| Formula | Symmetry | Functional | Result | experiment |
|---|---|---|---|---|
| NbHf2CN2 | Imm2 | DFT (PBE) | mass density 11.64 g/cm^3; average nearest-neighbor distance 2.237 Å; cell length a 3.205 Å; b-axis lattice constant 4.527 Å; lattice parameter c 9.636 Å; ⟨d⟩ from the Nb site to its 6 NNs 2.278 Å | - |
| zinc thiogallate | Fd-3m | DFT (PBEsol) | mass density 4.306 g/cm^3; average nearest-neighbor distance 2.361 Å; cell length a 10.09 Å; ⟨d⟩ from the Ga site to its 6 NNs 2.442 Å | ZnGa2S4 (defect chalcopyrite, I-4): density 3.8 g/cm³ (structure uncertain) |